In$_6$MgCa (P4/mmm, tetragonal) was studied in DFT-r2SCAN, where its bulk modulus B equals 43 GPa.
Within r²SCAN+rVV10, BaSb$_2$F$_{12}$ (barium hexafluoroantimonate) (P-1, triclinic) is found to have a bulk modulus B of 28 GPa.
Sc$_4$SbSe$_2$S (P2/m, monoclinic) was studied in DFT-r2SCAN, where its bulk modulus B equals 84 GPa.
Within DFT-r2SCAN, Sc6TiS8 (Fm-3m) is found to have a bulk modulus B of 96 GPa.
Zn$_2$Mn$_4$CN (P-3m1, trigonal) was studied in DFT-r2SCAN, where its bulk modulus B equals 115 GPa.
Within DFT-r2SCAN, ScHfCoRu (F-43m) is found to have a bulk modulus B of 156 GPa.
Zn$_4$AgLa$_5$ (P4/mmm, tetragonal) was studied in DFT-r2SCAN, where its bulk modulus B equals 50 GPa.
LiGeSe$_2$ (P-1, triclinic) was studied in DFT-r2SCAN, where its bulk modulus B equals 22 GPa.
Within DFT-r2SCAN, KCO$_2$N$_3$ (P2$_1$/c, monoclinic) is found to have a bulk modulus B of 17 GPa.
AuCu$_2$ (Cmcm, orthorhombic) was studied in DFT-r2SCAN, where its bulk modulus B equals 159 GPa.
Re$_2$Yb (P6$_3$/mmc, hexagonal) was studied in DFT-r2SCAN, where its bulk modulus B equals 208 GPa.
SnZnYb (P6$_3$mc, hexagonal) was studied in DFT-r2SCAN, where its bulk modulus B equals 59 GPa.
Mg$_2$Ba$_3$Sb$_4$ (C2/m, monoclinic) was studied in r²SCAN+rVV10, where its bulk modulus B equals 36 GPa.
Within DFT-r2SCAN, AgPdMg$_2$ (Fm-3m, cubic) is found to have a bulk modulus B of 87 GPa.
Within DFT-r2SCAN, Ba3Pd4Zn2In2 (P-3m1) is found to have a bulk modulus B of 47 GPa.
Nb$_4$TaB$_6$ (Cmmm, orthorhombic) was studied in DFT-r2SCAN, where its bulk modulus B equals 284 GPa.
Within DFT-r2SCAN, Al$_2$CoTi (P4/mmm, tetragonal) is found to have a bulk modulus B of 128 GPa.
VNiSbO$_6$ (P-31c, trigonal) was studied in r²SCAN+U, where its bulk modulus B equals 154 GPa.
Within DFT-r2SCAN, Zn$_4$RbP$_3$ (P4/mmm, tetragonal) is found to have a bulk modulus B of 43 GPa.
Within DFT-r2SCAN, IrMo$_2$Nb$_3$ (Cmmm, orthorhombic) is found to have a bulk modulus B of 241 GPa.
Within DFT-r2SCAN, IrLa$_3$Ba (C2/m, monoclinic) is found to have a bulk modulus B of 21 GPa.
Within DFT-r2SCAN, Sn$_2$Au$_4$Ca$_3$ (C2/m, monoclinic) is found to have a bulk modulus B of 64 GPa.
Within DFT-r2SCAN, Pt$_2$Pd$_6$Mo (C2/m, monoclinic) is found to have a bulk modulus B of 218 GPa.
Sn$_4$ZnAg$_3$Ba$_2$ (P-4m2, tetragonal) was studied in DFT-r2SCAN, where its bulk modulus B equals 54 GPa.